Calculated properties

Calculations on SrCu2Sb2 [P4/nmm] with r2SCAN, for the best-conducting or the mean polarisation (remark: above a zero of ε1 at 1.78 eV that is too damped to count) yield an Epl of the lowest plasmon mode (best-conducting or average polarization) of 13.47 eV.
Calculations on MAX-phase Ti2GaN with r2SCAN, for the best-conducting or the mean polarisation (remark: above a zero of ε1 at 0.64 eV that is too damped to count) yield an Epl of the lowest plasmon mode (best-conducting or average polarization) of 15.79 eV.
Calculations on Nb4V2Si5 [Ibam, #72] with r2SCAN, for the best-conducting or the mean polarisation (remark: above a zero of ε1 at 1.59 eV that is too damped to count) yield an Epl of the lowest plasmon mode (best-conducting or average polarization) of 21.06 eV.
With r2SCAN, for the best-conducting or the mean polarisation, we obtain for LaNiCuSn2 [P4/nmm] (remark: above a zero of ε1 at 1.52 eV that is too damped to count) an Epl of the lowest plasmon mode (best-conducting or average polarization) of 13.68 eV.
With r2SCAN+rVV10, for the best-conducting or the mean polarisation, we obtain for GaSn2Bi [I-42d, #122] (remark: above a zero of ε1 at 0.27 eV that is too damped to count) an Epl of the lowest plasmon mode (best-conducting or average polarization) of 12.93 eV.
Calculations on La4Zn3Bi8 [I-42m, #121] with r2SCAN, for the best-conducting or the mean polarisation (remark: above a zero of ε1 at 1.37 eV that is too damped to count) yield an Epl of the lowest plasmon mode (best-conducting or average polarization) of 12.18 eV.
With r2SCAN, for the best-conducting or the mean polarisation, we obtain for Ca2Cu12Zn5 [R-3m, #166] an Epl of the lowest plasmon mode (best-conducting or average polarization) of 11.35 eV.
Calculations on Sr4Zn3Ge [Pmm2, #25] with r2SCAN, for the best-conducting or the mean polarisation yield an Epl of the lowest plasmon mode (best-conducting or average polarization) of 10.28 eV.
Calculations on TiV6Mo5 [Cmmm, #65] with r2SCAN+rVV10, for the best-conducting or the mean polarisation (remark: above a zero of ε1 at 2.80 eV that is too damped to count) yield an Epl of the lowest plasmon mode (best-conducting or average polarization) of 11.12 eV.
With PBEsol, for the best-conducting or the mean polarisation, we obtain for LaGa2 [P6/mmm, #191] (wavelength: 555, thickness: 200) (remark: above a zero of ε1 at 0.73 eV that is too damped to count) an Epl of the lowest plasmon mode (best-conducting or average polarization) of 12.61 eV.
Calculations on Zr3Bi2Sb [Cmcm, #63] with r2SCAN+rVV10, for the best-conducting or the mean polarisation (remark: above a zero of ε1 at 0.32 eV that is too damped to count) yield an Epl of the lowest plasmon mode (best-conducting or average polarization) of 16.77 eV.
With r2SCAN, for the best-conducting or the mean polarisation, we obtain for TiTaMo [I4mm] (remark: above a zero of ε1 at 1.42 eV that is too damped to count) an Epl of the lowest plasmon mode (best-conducting or average polarization) of 14.36 eV.
With r2SCAN, for the best-conducting or the mean polarisation, we obtain for Hf4NiBi2 [I4/mcm, #140] (remark: above a zero of ε1 at 0.34 eV that is too damped to count) an Epl of the lowest plasmon mode (best-conducting or average polarization) of 16.77 eV.
With r2SCAN+rVV10, for the best-conducting or the mean polarisation, we obtain for Ho5TeS4 [R-3m, #166] (remark: above a zero of ε1 at 2.79 eV that is too damped to count) an Epl of the lowest plasmon mode (best-conducting or average polarization) of 18.27 eV.
With r2SCAN, for the best-conducting or the mean polarisation, we obtain for Hf5Al3N [P6_3/mcm, #193] (remark: above a zero of ε1 at 1.07 eV that is too damped to count) an Epl of the lowest plasmon mode (best-conducting or average polarization) of 16.36 eV.
Calculations on Er5Ni3Al3Ge4 [Pmmn, #59] with r2SCAN, for the best-conducting or the mean polarisation (remark: above a zero of ε1 at 0.41 eV that is too damped to count) yield an Epl of the lowest plasmon mode (best-conducting or average polarization) of 15.98 eV.
With r2SCAN, for the best-conducting or the mean polarisation, we obtain for CaGaGe [P6_3/mmc, #194] (remark: above a zero of ε1 at 0.55 eV that is too damped to count) an Epl of the lowest plasmon mode (best-conducting or average polarization) of 13.74 eV.
With r2SCAN+rVV10, for the best-conducting or the mean polarisation, we obtain for SrY2O2 [I4/mmm, #139] an Epl of the lowest plasmon mode (best-conducting or average polarization) of 2.83 eV.
With r2SCAN, for the best-conducting or the mean polarisation, we obtain for NaCl-type ScBi (remark: above a zero of ε1 at 0.53 eV that is too damped to count) an Epl of the lowest plasmon mode (best-conducting or average polarization) of 15.27 eV.
Calculations on CdSbP [R3m, #160] with r2SCAN, for the best-conducting or the mean polarisation yield an Epl of the lowest plasmon mode (best-conducting or average polarization) of 14.36 eV.
Calculations on Sc2OsPb [P4/mmm] with r2SCAN, for the best-conducting or the mean polarisation (remark: above a zero of ε1 at 1.51 eV that is too damped to count) yield an Epl of the lowest plasmon mode (best-conducting or average polarization) of 12.89 eV.
Calculations on Fe5Al6 [I4/mmm, #139] with r2SCAN, for the best-conducting or the mean polarisation (remark: above a zero of ε1 at 0.91 eV that is too damped to count) yield an Epl of the lowest plasmon mode (best-conducting or average polarization) of 19.58 eV.
With r2SCAN, for the best-conducting or the mean polarisation, we obtain for Fe3Co7 [C2/m, #12] (remark: above a zero of ε1 at 2.46 eV that is too damped to count) an Epl of the lowest plasmon mode (best-conducting or average polarization) of 15.64 eV.
With r2SCAN, for the best-conducting or the mean polarisation, we obtain for Ba2CuGa [R3m, #160] (remark: above a zero of ε1 at 0.34 eV that is too damped to count) an Epl of the lowest plasmon mode (best-conducting or average polarization) of 8.41 eV.
With r2SCAN+rVV10, for the best-conducting or the mean polarisation, we obtain for C40 HfSn2 (remark: above a zero of ε1 at 0.92 eV that is too damped to count) an Epl of the lowest plasmon mode (best-conducting or average polarization) of 14.94 eV.
With r2SCAN, for the best-conducting or the mean polarisation, we obtain for Ba5YO6 [C2/m, #12] an Epl of the lowest plasmon mode (best-conducting or average polarization) of 1.55 eV.
Calculations on Ho2HgPb3 [Amm2, #38] with r2SCAN, for the best-conducting or the mean polarisation yield an Epl of the lowest plasmon mode (best-conducting or average polarization) of 12.30 eV.
With r2SCAN, for the best-conducting or the mean polarisation, we obtain for ThCo2Al10 [Cmcm] (remark: above a zero of ε1 at 1.10 eV that is too damped to count) an Epl of the lowest plasmon mode (best-conducting or average polarization) of 16.62 eV.
Calculations on IrCu2Al7 [P4/mnc] with r2SCAN, for the best-conducting or the mean polarisation (remark: above a zero of ε1 at 0.99 eV that is too damped to count) yield an Epl of the lowest plasmon mode (best-conducting or average polarization) of 17.51 eV.
With r2SCAN, for the best-conducting or the mean polarisation, we obtain for Ti2SiC MAX phase (remark: above a zero of ε1 at 1.13 eV that is too damped to count) an Epl of the lowest plasmon mode (best-conducting or average polarization) of 17.92 eV.
Calculations on Ta3SiN [Cmcm, #63] with r2SCAN, for the best-conducting or the mean polarisation (remark: above a zero of ε1 at 2.04 eV that is too damped to count) yield an Epl of the lowest plasmon mode (best-conducting or average polarization) of 21.71 eV.
With r2SCAN, for the best-conducting or the mean polarisation, we obtain for HfTi4Bi4 [I4/m, #87] (remark: above a zero of ε1 at 1.50 eV that is too damped to count) an Epl of the lowest plasmon mode (best-conducting or average polarization) of 16.25 eV.